{"compound": "slab of GaN with SiO2-covered polar faces", "system": "Si atom (bonded to 4 O at 1.57 to 2.04 Å; 4.3 Å from the defect's centre; 2.5 Å into the amorphous SiO2 from the interface at the Ga face (0001) of GaN) at an O vacancy with added H (charge +3; 1.6 Å into the amorphous SiO2 from the interface at the Ga face (0001) of GaN) in a stack", "method": "hybrid DFT (HSE06)", "remark": "one small model of the interface; atoms move off their sites; the passivant doesn't stay bonded at the defect", "IAO-derived net atomic charge q(Si) in the ground state [e]": 1.79}
{"compound": "(001)Si/SiO2 structure (model no. 3)", "system": "Si atom (bonded to 3 Si at 2.35 to 2.46 Å; 2.4 Å from the defect's centre; 2.5 Å into the Si from the interface) at a Si vacancy with added 2 H (charge 0; 3.4 Å into the Si from the interface) in a stack", "method": "hybrid DFT (HSE06)", "remark": "one small model of the interface", "IAO-derived net atomic charge q(Si) in the ground state [e]": -0.08}
{"compound": "slab of Al0.25Ga0.75N with Si3N4-covered polar faces", "system": "Si atom (bonded to 4 N at 1.69 to 1.81 Å; 1.7 Å from the defect's centre; 3.0 Å into the amorphous Si3N4 from the interface at the N face (000-1) of Al0.25Ga0.75N) at an N vacancy (charge +3; 4.0 Å into the amorphous Si3N4 from the interface at the N face (000-1) of Al0.25Ga0.75N) in a stack", "method": "hybrid DFT (HSE06)", "remark": "one small model of the interface", "IAO-derived net atomic charge q(Si) in the ground state [e]": 1.51}
{"compound": "amorphous SiO2 on amorphous InGaZnO4 (model 2)", "system": "Si atom (bonded to 4 O at 1.57 to 1.77 Å; 2.7 Å from the defect's centre; 5.1 Å into the amorphous SiO2 from the interface) at an O vacancy with added H (charge +3; 4.6 Å into the amorphous SiO2 from the interface) in a stack", "method": "hybrid DFT (HSE06)", "remark": "one small model of the interface; includes a wider rearrangement of the stack; atoms move off their sites; the passivant doesn't stay bonded at the defect", "IAO-derived net atomic charge q(Si) in the ground state [e]": 1.85}
{"compound": "SiO2/4H-SiC (polar faces)", "system": "Si atom (bonded to 3 O at 1.61 to 1.66 Å and 1 Si at 2.41 Å; 1.3 Å from the defect's centre; 3.6 Å into the amorphous SiO2 from the interface at the Si face (0001) of 4H-SiC) at an O vacancy (charge +2; 2.7 Å into the amorphous SiO2 from the interface at the Si face (0001) of 4H-SiC) in a stack", "method": "hybrid DFT (HSE06)", "remark": "one small model of the interface", "IAO-derived net atomic charge q(Si) in the ground state [e]": 1.39}
{"compound": "HfO2/SiO2 on Si0.75Ge0.25(001) strained to Si", "system": "Si atom (bonded to 3 Si at 2.36 Å and 1 Ge at 2.44 Å; 3.8 Å from the defect's centre; 7.4 Å into the Si0.75Ge0.25 from the Si0.75Ge0.25/SiO2 interface at the channel's upper face) at a Si vacancy (charge -2; 7.3 Å into the Si0.75Ge0.25 from the Si0.75Ge0.25/SiO2 interface at the channel's upper face) in a stack", "method": "hybrid DFT (HSE06)", "remark": "one small model of the interface; the alloy is an ordered stand-in; an unsure alignment", "IAO-derived net atomic charge q(Si) in the ground state [e]": -0.02}